[r2SCAN] rhombohedral NiSc₃Zn₈ in R3m, rhombohedral: unscreened plasma energy of free electrons = 3.24 eV, least unscreened plasma energy over polarisations = 3.02 eV, lowest plasmon = 13.38 eV, plasmonic quality −ε1/ε2 at 633 nm = 0.41, sunlight absorbed by an opaque piece = 38 %, daylight through a 10 nm film = 26 %
[r2SCAN] orthorhombic Au₆GaZn₅ in Cmmm, orthorhombic: unscreened plasma energy of free electrons = 8.51 eV, least unscreened plasma energy over polarisations = 8.36 eV, lowest plasmon = 11.66 eV, plasmonic quality −ε1/ε2 at 633 nm = 0.96, sunlight absorbed by an opaque piece = 20 %, daylight through a 10 nm film = 22 %
[r2SCAN] trigonal Ba₃In₂O₆Y in P3̄m1, trigonal: unscreened plasma energy of free electrons = 1.51 eV, least unscreened plasma energy over polarisations = 0.59 eV, lowest plasmon = 0.87 eV, interband onset = 0.39 eV, width of clear window above plasmon = 1.61 eV, sunlight absorbed by an opaque piece = 84 %
[r2SCAN] cubic Ga₁₂SnY₄ in Im3̄m, cubic: unscreened plasma energy of free electrons = 4.61 eV, lowest plasmon = 13.98 eV, plasmonic quality −ε1/ε2 at 633 nm = 0.53, sunlight absorbed by an opaque piece = 28 %, daylight through a 10 nm film = 14 %, mean interband ε2 from 800 to 2500 nm = 62
[r2SCAN] MoAl in P4/nmm: unscreened plasma energy of free electrons = 4.59 eV, least unscreened plasma energy over polarisations = 3.38 eV, lowest plasmon = 19.21 eV, sunlight absorbed by an opaque piece = 50 %, daylight through a 10 nm film = 22 %, width of hyperbolic range = 0.04 eV
[r2SCAN] tetragonal AsHf₄Ni in I422, tetragonal: unscreened plasma energy of free electrons = 2.88 eV, least unscreened plasma energy over polarisations = 2.55 eV, lowest plasmon = 18.85 eV, plasmonic quality −ε1/ε2 at 633 nm = 0.06, sunlight absorbed by an opaque piece = 42 %, daylight through a 10 nm film = 29 %
[r2SCAN] orthorhombic Rh₆VZn₅ in Cmmm, orthorhombic: unscreened plasma energy of free electrons = 3.96 eV, least unscreened plasma energy over polarisations = 3.52 eV, lowest plasmon = 18.70 eV, plasmonic quality −ε1/ε2 at 633 nm = 0.01, sunlight absorbed by an opaque piece = 39 %, daylight through a 10 nm film = 16 %
[r2SCAN] trigonal La₂Pd₃RhSn₂ in P3m1, trigonal: unscreened plasma energy of free electrons = 4.63 eV, least unscreened plasma energy over polarisations = 2.83 eV, lowest plasmon = 11.69 eV, plasmonic quality −ε1/ε2 at 633 nm = 0.10, sunlight absorbed by an opaque piece = 44 %, daylight through a 10 nm film = 41 %